DFT results

crystal	symmetry	method	energy width ΔE of the hyperbolic window [eV]	mean ε2 over 800–2500 nm (interband only, no Drude term)
La3IrZn3	C2/m	r²SCAN	0.00	42
MgZn2Al3	Immm	r²SCAN	0.00	53
tetragonal Sn4InS5	I4/m	r²SCAN	0.00	15
Nb4Zn	C2/m	r²SCAN	0.00	64
monoclinic Ga2Cu2Pd	C2/m	r²SCAN	0.00	28
rhombohedral Ga2Pd4MgSc	R-3m	r²SCAN	0.00	28
Sr3PtAg	Cmmm	r²SCAN	0.00	30
tetragonal Sn8IrLa2	P4/mmm	r²SCAN	0.00	62